transition state of the gas-phase reaction Hf(CH3O)3Cp + SiH3OH → Hf(OSiH3)(CH3O)2Cp + CH3OH, singlet path; second reactant: a molecular model of a lone silanol, in its smallest model; surface modeled: silica / ωB97X-D3(BJ) / magnitude of the imaginary frequency: 733 cm-1 / total Hirshfeld charge on the first reactant's atoms: 0.11 e